DFT results

PBEsol on r2SCAN geometries predicts that Bi diffusion by exchange with a vacancy in titanium disilicide [Fddd] (at a Si lattice site with a paired Si vacancy, cell axes ordered a < b < c, rich limits bounded by the pure elements or by spontaneously forming vacancies, no competing compounds included) (remark: the same calculation in r2SCAN missed its lab check; diffusion in real samples may be far faster) has a diffusion activation energy at the equilibrium vacancy concentration under Ti-rich conditions of 2.42 eV and a diffusion activation energy at the equilibrium vacancy concentration under Si-rich conditions of 3.43 eV.
vdW-DF2 gives WF6 adsorbed on bare TiC(100) (coverage 0.82 per nm², reacted: split into WF5 (on C and Ti) and F (on Ti), 1 W-F bond opened) (remark: the same calculation in r2SCAN+rVV10 missed its lab check; other products may be lower) an energy change on reactive adsorption of the gas-phase molecule (negative if exothermic) of -2.77 eV.
rev-vdW-DF2 gives the band of the O-H stretch of weakly hydrogen-bonded OH bonded to Si (2 modes per cell) at the reacting site after the step Al-O-H* + HfCl4 → Al-O-HfCl3* + HCl (earlier: AlMe3 monomer binds at O-H and loses Me as CH4, then H2O replaces the grafted group's Me with OH, releasing CH4 (twice)) on hydroxylated α-cristobalite SiO2(101) (single silanols, 4.9 OH/nm²) (supercell cross-section 1.6 nm²) (remark: not checked against measurements; the product may have lower forms) an IR intensity per cell with the field normal to the surface of 100 km/mol.
optB86b-vdW on r2SCAN geometries gives Pd on the Si site in niobium disilicide [P6222] (element-rich limits at μi = μi(pure element) or where a vacancy formation energy reaches zero, other compounds neglected) (remark: not checked against measurements) a solution energy of Pd under Nb-rich conditions, relative to bulk Pd of 0.20 eV and a solution energy of Pd under Si-rich conditions, relative to bulk Pd of 1.00 eV.